- W₂AgGdO₈ in C2/m: DFT-r2SCAN CBM effective mass 2.10 m0
- Ga₂NaRbBr₈ in R3̄: r2SCAN+rVV10 CBM effective mass 0.50 m0
- PtZnCl₆ in C2: r2SCAN+rVV10 CBM effective mass 2.60 m0
- sodium hexachloroplumbate(IV) (Na₂PbCl₆) in R3̄: r2SCAN+rVV10 CBM effective mass 2.00 m0